First-principles data

formula  space group  case  functional  result
titanium tantalum silicide (TiTaSi2)  Immm  Hf_Ti, 1 out of 8  LDA  density of states within about 0.4 eV of the Fermi level 0.495 states/eV per atom
Au2MgZnPt8  Cm  -  PET-OMAD-S (machine-learned potential)  formation energy -0.22 eV/atom
Cd2SSe  P3m1  (11-20) surface, 6.4 Å film  HSE06@PBE  calculated smallest direct gap 2.627 eV
hafnium titanium silicide (HfTiSi2)  Pmc2_1  V_Ti^0 (site 1 of 2), pure-element reservoirs, 32-atom supercell  PET-MAD-S 1.6 (machine-learned potential)  formation energy 3.17 eV
indium scandium oxide (In3ScO6)  R3  -  SevenNet-0 (machine-learned potential)  formation energy -2.07 eV/atom
cobalt nickel boride (CoNiB2)  Amm2  -  PBEsol  formation energy -0.38 eV/atom
Ga5NP3As  Imm2  (100) slab, 3.8-Å-thick slab  PBEsol  ionization potential 5.01 eV
Ti4NbRuC3N3  Pm  -  PET-MAD-S 1.6 (machine-learned potential)  volume 10.1 Å³/atom